- ordered Zr₀.₈Ti₀.₂C [C2/m], sodium incorporated on the zirconium sublattice (Na_Zr) (site 1 of 2), 1 out of 12: HSE near-Fermi-level density of states (DOS, window half-width ≈ 0.4 eV) 0.257 states/eV per atom
- Ru₂RhAl₃ [P4/mmm]: r²SCAN lattice parameter along the a axis 2.978 angstrom, cell parameter along the c axis 8.949 angstrom
- HfZr3P4 [P3m1], neutral Zr vacancy (site 3 of 3), 32-atom cell, from the pure elements: OFR2 (remark: doubtful: it includes the strain energy of another functional's geometry) formation enthalpy 3.97 eV
- LiLa2ReO6 [P21/c], neutral O vacancy (site 2 of 3), 40-atom cell: r²SCAN (remark: doubtful) total spin moment per cell 10 μ_B
- Ag4Cu3 [R-3m], neutral Cu vacancy (next to 12 Cu), 28-atom cell, Ag-rich: MACE-MPA-0 (machine-learned potential) formation enthalpy 1.20 eV
- TiAu3Zn3 [R-3], (0001) surface, 12.0 Å film: HSE near-Fermi-level density of states (DOS, window half-width ≈ 0.2 eV) 0.240 states/eV per atom, spin polarisation of the electronic states near the Fermi level 0.02 %, maximum site-projected spin moment 0.958 μ_B
- Ba8ZnGa2 [C2/m], (110) surface, 11.0 Å film: GGA-PBEsol near-Fermi-level density of states (DOS, window half-width ≈ 0.2 eV) 1.196 states/eV per atom
- SiO₂ [C2/m], iron incorporated on the silicon sublattice (Fe_Si) (site 1 of 3), 1 out of 12: GGA-PBEsol total spin moment per cell 4 μ_B, maximum site-projected spin moment 2.857 μ_B
- SrScAgTe₃ [P2₁/m], (001) facet, slab thickness = 9.5 Å: HSE E_surf 0.26 J/m^2
- HfSeTe [P1], neutral Se vacancy (site 1 of 5), 30-atom cell: HSE06+D3(BJ) near-Fermi-level density of states (DOS, window half-width ≈ 0.4 eV) 0.293 states/eV per atom
- CaLa₂SnO [P4/mmm], neutral calcium monovacancy (V_Ca), 30 atoms per supercell: r²SCAN near-Fermi-level density of states (DOS, window half-width ≈ 0.4 eV) 0.662 states/eV per atom
- CaPtGa₂, (010)-oriented slab, thickness of about 10 Å, with substitution of the outermost Ca by Ba: GGA-PBEsol (remark: doubtful) near-Fermi-level density of states (DOS, window half-width ≈ 0.2 eV) 0.487 states/eV per atom